Ag₅InSr (I4̄m2, #119) by PBEsol → volume 20 Å³ per atom
Sc2ZrGaN (P4/mmm), neutral Zr interstitial, 30-atom cell by SCAN → density of states within about 0.4 eV of the Fermi level 0.511 states/eV per atom
(112̄0) CSi₈Sn surface (R3m, #160), slab thickness = 5.6 Å by LDA (remark: doubtful: it includes the strain energy of another functional's geometry) → surface energy 1.0 J/m²
As₅Ga₂In₆P₃ (P1, #1), neutral point defect Va(As) (site 2 of 5), 32-atom simulation cell, with respect to the elemental phases by BEEF-vdW (remark: doubtful: it includes the strain energy of another functional's geometry) → defect formation energy 1.7 eV
(010) AgSnTe₃Y surface (P2₁/m, #11), slab thickness = 8.5 Å by HSE06 → theoretical smallest direct gap 1.346 eV
(101̄0) Pt₃SeTe₅ surface (P31m, #157), slab thickness = 12.1 Å by r²SCAN → surface energy 0.8 J/m²
Li₂NaSb (Fm3̄m, #225), neutral point defect Va(Sb), 32-atom simulation cell, with respect to the elemental phases by PBEsol+D3(BJ) (remark: doubtful: it includes the strain energy of another functional's geometry) → defect formation energy 4.3 eV
(101̄0) Ca₂Ge₃Pd₆ surface (P6̄2m, #189), slab thickness = 12.6 Å by WC (remark: doubtful: it includes the strain energy of another functional's geometry) → surface energy 1.1 J/m²
CdHgTe₂ (Fdd2, #43) by Stillinger-Weber (force field) → volume 34 Å³ per atom
Ge₅S₃Se₃Sn (Cm, #8) by r²SCAN (remark: doubtful: it includes the strain energy of another functional's geometry) → energy of formation -0.2 eV per atom
CdInLiSe₃ (P1, #1) by HSE06 → theoretical band gap 2.0 eV
Zn5SSe2Te2 (Cm), neutral Zn vacancy (next to 1 Se and 3 Te), 30-atom cell, from the pure elements by r2SCAN+D4 → defect formation energy 2.7 eV
TiSe (Pnma), (110) surface, 9.0 Å film by rev-vdW-DF2 → work function 4.3 eV
Fe₂Nb₄NiPtSn₄ (I4̄, #82) by r2SCAN+rVV10 → volume 18 Å³ per atom
C₂NbV₂ (R3̄m, #166), neutral point defect Va(V), periodic cell with 35 atoms by BEEF-vdW → density of states within about 0.4 eV of the Fermi level 0.553 states/eV per atom
(110) Al₂NiRh surface (Fm3̄m, #225), slab thickness = 8.3 Å by HSE03+SOC → work function 4.9 eV